{"formula": "a free-standing (110) film of 6 cation layers cut from tetragonal (P42/nmc) Hf0.5Zr0.5O2", "case": "indexed on a 3.6 × 3.6 × 5.2 Å cell, Hf and Zr in alternate planes, bare", "xc": "r2SCAN+rVV10", "remark": "this method missed its lab check; it may have no barrier to the lower form; only metastable", "change from the bulk in the spacing between cation layers 1 and 2 (counted from the surface, mean of both faces) [%]": 2.4, "change from the bulk in the spacing between cation layers 2 and 3 (counted from the surface, mean of both faces) [%]": 1.0, "change from the bulk in the spacing between cation layers 3 and 4 (counted from the surface, mean of both faces) [%]": 0.6}
{"formula": "free-standing (112) slab of tetragonal (P42/nmc) HfO₂ with 8 cation layers", "case": "5 adsorbed H₂O per face per 36 Å² surface unit cell, indices based on a 3.6 × 3.6 × 5.2 Å unit cell", "xc": "r2SCAN+rVV10", "remark": "not checked against measurements; the film left that phase as it relaxed, and what it became depends on the search", "change from the bulk in the spacing between cation layers 1 and 2 (counted from the surface, mean of both faces) [%]": -10.7, "change from the bulk in the spacing between cation layers 2 and 3 (counted from the surface, mean of both faces) [%]": 12.3, "change from the bulk in the spacing between cation layers 3 and 4 (counted from the surface, mean of both faces) [%]": -11.4, "change from the bulk in the spacing between cation layers 4 and 5 (counted from the surface, mean of both faces) [%]": 12.7}
{"formula": "free-standing (100) slab of tetragonal (P42/nmc) ZrO₂ with 8 cation layers", "case": "hkl for a 3.6 × 3.6 × 5.2 Å cell, ε_biax = -1.5%, bare", "xc": "r2SCAN+rVV10", "remark": "this method missed its lab check; the film left that phase as it relaxed, and what it became depends on the search", "change from the bulk in the spacing between cation layers 1 and 2 (counted from the surface, mean of both faces) [%]": -32.5, "change from the bulk in the spacing between cation layers 2 and 3 (counted from the surface, mean of both faces) [%]": 34.8, "change from the bulk in the spacing between cation layers 3 and 4 (counted from the surface, mean of both faces) [%]": -23.0, "change from the bulk in the spacing between cation layers 4 and 5 (counted from the surface, mean of both faces) [%]": 27.3}
{"formula": "free-standing (001)-oriented anatase TiO₂ film (I41/amd, 6 cation layers thick)", "case": "clean surface", "xc": "r2SCAN+rVV10", "remark": "this method missed its lab check", "change from the bulk in the spacing between cation layers 1 and 2 (counted from the surface, mean of both faces) [%]": -2.8, "change from the bulk in the spacing between cation layers 2 and 3 (counted from the surface, mean of both faces) [%]": 0.3, "change from the bulk in the spacing between cation layers 3 and 4 (counted from the surface, mean of both faces) [%]": -0.2}